rhombohedral BaTiO₃, Rh substituting for Ti, with the pure elements as reservoirs
functional: rev-vdW-DF2 with HSE06 band edges
remark: not checked against measurements
defect formation energy at mid-gap: 7.42 eV
favoured charge state with the Fermi energy at the middle of the band gap: -1 e

Al8SbAs7 (space group F-43m), Ru on Al's site, an ordered alloy, on the 16e site with 3 As + 1 Sb neighbours at a mean 2.49 Å, with the pure elements as reservoirs
functional: DFT-HSE06
remark: a hybrid suits this metal reservoir poorly; not checked against measurements
defect formation energy at mid-gap: 2.42 eV
favoured charge state with the Fermi energy at the middle of the band gap: 0.00 e
defect formation energy at the valence band maximum (q = +1): 1.68 eV
defect formation energy at the valence band maximum (q = 0): 2.42 eV
defect formation energy at the valence band maximum (q = -1): 3.70 eV

rutile GeO₂, Sc substituting for Ge, with the pure elements as reservoirs
functional: DFT-HSE06
remark: a hybrid suits this metal reservoir poorly; not checked against measurements
defect formation energy at mid-gap: -3.55 eV
favoured charge state with the Fermi energy at the middle of the band gap: -1 e
defect formation energy at the valence band maximum (q = 0): -1.91 eV
defect formation energy at the valence band maximum (q = -1): -1.66 eV

Mg₃CdTe₄ (space group P-43m, no. 215), Si substituting for Te, an ordered alloy, with the pure elements as reservoirs
functional: r2SCAN+rVV10 with HSE06 band edges
remark: not checked against measurements
defect formation energy at mid-gap: 4.30 eV
favoured charge state with the Fermi energy at the middle of the band gap: 0.00 e

Al₇BN₈ (space group Cm, no. 8), Ag substituting for Al, an ordered alloy, on the 4b site with 4 N neighbours at a mean 1.90 Å, with the pure elements as reservoirs
functional: DFT-HSE06
remark: not checked against measurements
defect formation energy at mid-gap: 6.83 eV
favoured charge state with the Fermi energy at the middle of the band gap: -2 e
defect formation energy at the valence band maximum (q = +3): 5.33 eV
defect formation energy at the valence band maximum (q = +2): 5.50 eV
defect formation energy at the valence band maximum (q = 0): 7.98 eV
defect formation energy at the valence band maximum (q = -1): 9.67 eV

Ga₃AlP₄ (space group P-43m, no. 215), F substituting for P, an ordered alloy, with the pure elements as reservoirs
functional: rev-vdW-DF2 with HSE06 band edges
remark: not checked against measurements
defect formation energy at mid-gap: -1.30 eV
favoured charge state with the Fermi energy at the middle of the band gap: 0.00 e

MgZnO₂ (space group Pmc2₁, no. 26), Au substituting for Mg, an ordered alloy, with the pure elements as reservoirs
functional: DFT-HSE06
remark: not checked against measurements
defect formation energy at mid-gap: 7.73 eV
favoured charge state with the Fermi energy at the middle of the band gap: 0.00 e
defect formation energy at the valence band maximum (q = +1): 6.58 eV
defect formation energy at the valence band maximum (q = 0): 7.73 eV
defect formation energy at the valence band maximum (q = -1): 9.80 eV

Al₂SbAs (space group P-4m2, no. 115), Br substituting for As, an ordered alloy, with the pure elements as reservoirs
functional: DFT-HSE06
remark: not checked against measurements
defect formation energy at mid-gap: 1.33 eV
favoured charge state with the Fermi energy at the middle of the band gap: 2 e
defect formation energy at the valence band maximum (q = +2): -0.01 eV
defect formation energy at the valence band maximum (q = +1): 1.12 eV

zircon (ZrSiO₄), Ba substituting for Si, with the pure elements as reservoirs
functional: r2SCAN with HSE06 band edges
remark: not converged with the cell's size; not checked against measurements
defect formation energy at mid-gap: 8.80 eV
favoured charge state with the Fermi energy at the middle of the band gap: -2 e

Ge₄SeS₃ (space group P-1, no. 2), Ba substituting for Ge, an ordered alloy, on the 2i site with 3 S neighbours at a mean 2.44 Å, with the pure elements as reservoirs
functional: rev-vdW-DF2 with HSE06 band edges
remark: not checked against measurements
defect formation energy at mid-gap: -3.33 eV
favoured charge state with the Fermi energy at the middle of the band gap: 0.00 e

HfZrO₄ (space group P2₁, no. 4), Ar interstitial, an ordered alloy, with the pure elements as reservoirs
functional: DFT-HSE06
remark: a lower state may be missing; not checked against measurements
defect formation energy at mid-gap: 7.29 eV
favoured charge state with the Fermi energy at the middle of the band gap: 0.00 e
defect formation energy at the valence band maximum (q = 0): 7.29 eV

InAl₃As₄ (space group P-43m, no. 215), Ca substituting for In, an ordered alloy, with the pure elements as reservoirs
functional: DFT-HSE06
remark: not checked against measurements
defect formation energy at mid-gap: -0.08 eV
favoured charge state with the Fermi energy at the middle of the band gap: -1 e
defect formation energy at the valence band maximum (q = -1): 1.00 eV